1. CdZn4S4Se (R3m, no. 160): Stillinger-Weber (force field) bulk modulus 81 GPa
2. chalcopyrite CuGaSe2, Zn_Ga defect, 1 of 8 replaced: r²SCAN calculated widest gap in the density of states around E_F 0.634 eV, calculated E_gap (HOMO-LUMO) 0.000 eV; vs experimental value: undoped CuGaSe2 (chalcopyrite, I-42d): band gap 1.7 eV (direct)
3. GaAlO3 (R-3): GGA-PBE lattice constant a 4.936 Å, unit-cell edge length c 13.41 Å
4. In4Sb3P (P-43m), Zn substituting for In, 1 in 16: GGA-PBE lattice constant a 6.429 Å, doped-site bond distance d_avg, averaged over the 4 nearest neighbours 2.625 Å, change in cell volume per atom -1.696 %
5. Si4Sn3Ge (P-43m, no. 215): r²SCAN lattice constant a 5.899 Å
6. InGa2Se2S (Cm, no. 8), atomically thin sheet, 1L: r2SCAN+rVV10 ionization potential (IP) 6.2 eV
7. YCuZnP2 (P3m1, no. 156), Sr_Y defect, 1 of 6 replaced: LDA (remark: doubtful: it includes the strain energy of another functional's geometry) energy of substitution 1.1 eV
8. (0001) C40 TaSi2 surface, 4.4 Å thick film: GGA-PBE electronic density of states near the Fermi level (within about 0.2 eV) 0.598 states/eV per atom